First-principles data

At the r2SCAN+rVV10 level, triclinic C20H16ClNO in P-1 shows a VB1–VB2 splitting of 0.00 eV.
According to r2SCAN meta-GGA, orthorhombic MnFe14Al in Cmmm has a m(Mn) of 3.13 Bohr magnetons and a m(Al) of -0.17 Bohr magnetons.